First-principles data

1. LaCu9Al4 in I4/mcm, No. 140: r2SCAN E_form -0.3 eV atom⁻¹
2. Pt7Ga in Fm-3m, No. 225: r2SCAN Pt–Ga nearest-neighbor distance 2.78 Å, Pt–Pt nearest-neighbor distance 2.78 Å
3. RbTaOBr4 in C2, No. 5: HSE06 calculated bandgap energy 3.3 eV
4. C6H4Cu2N2S2 in Ama2, No. 40: r2SCAN+rVV10 shifted to the HSE06 gap refractive index in the long-wavelength limit 2.11, electronic dielectric constant 4.46, refractive index n (λ = 589 nm) 2.24, static electronic birefringence 0.563, refractive-index anisotropy at 589 nm 0.694, direct optical absorption onset E_onset at 1 μm⁻¹ 2.62 eV
5. La2NiIr4Si3 in P-4m2: r2SCAN Ir–Si nearest-neighbor distance 2.44 Å, Ni–Ir nearest-neighbor distance 2.47 Å, La–Ir nearest-neighbor distance 3.15 Å
6. Pb9(ClO4)2F16 in R-3, No. 148: r2SCAN+rVV10 shear modulus 16.1 GPa, Young's modulus 43.4 GPa, Poisson coefficient 0.35, ρ_calc 6.90 g/cm3, bulk modulus of elasticity 47.1 GPa, elastic anisotropy index Aᵁ 0.44
7. Th3Sb2N2 in C2/m, No. 12: r2SCAN mean atoms-in-molecules (AIM) basin volume for Th 22.1 Å3, mean atoms-in-molecules (AIM) basin volume for Sb 39.1 Å3, mean atoms-in-molecules (AIM) basin volume for N 14.8 Å3
8. Ca2Ir2Ge2C in C2/m: r2SCAN shear modulus 48.7 GPa, Young's modulus 123 GPa, Poisson coefficient 0.27, ρ_calc 8.11 g/cm3, bulk modulus of elasticity 86.9 GPa, elastic anisotropy index Aᵁ 0.71
9. Ti3Nb2Zn3 in Immm, No. 71: r2SCAN elastic stiffness constant C44 96.2 GPa, elastic stiffness constant C55 64.7 GPa, elastic stiffness constant C66 96.0 GPa
10. SrS2 in I4/mcm, No. 140: r2SCAN S 3p electron count per atom (filled states) 4.8, centroid of the occupied S 3p PDOS (E_VBM = 0) -3.22 eV
11. SnSiS3 in P2_1/c, No. 14: r2SCAN with spin–orbit coupling spin splitting ΔEVB 0.00 meV, VB spin-splitting coefficient α 0.00 eV Å, spin-orbit-induced spin splitting in the conduction band 0.00 meV, spin-splitting parameter α of the conduction band 0.00 eV Å
12. Cs2CeAg2Se4 in C2/m, No. 12: r2SCAN+rVV10 mean atomic volume 30 Å³/atom
13. Sc12Cu6Sn in Im-3, No. 204, 119Sn Mössbauer spectrum: r2SCAN Sn isomer shift δ (vs. CaSnO3 or SnO2) 1.59 mm/s, QS(Sn) 0.00 mm/s
14. C13H22O in P-1, No. 2: r2SCAN+rVV10 shifted to the HSE06 gap refractive index in the long-wavelength limit 1.60, electronic dielectric constant 2.55, refractive index n (λ = 589 nm) 1.61, static electronic birefringence 0.082, refractive-index anisotropy at 589 nm 0.090, Abbe number 53
15. TaV2Ge6 in C222, No. 21: r2SCAN size of the V NMR quadrupolar coupling CQ 1.50 MHz, position of the highest-frequency peak in the vanadium NQR spectrum 0.314 MHz
16. Ba2AuAl6Si4 in R-3m, No. 166: r2SCAN Al–Si nearest-neighbor distance 2.54 Å, Au–Al nearest-neighbor distance 2.59 Å, Ba–Si nearest-neighbor distance 3.32 Å